DFT results

At the vdW-DF2 level, Al5As3B3Sb5 (R3m, #160) shows a cell volume per atom of 25.1 Å³ per atom.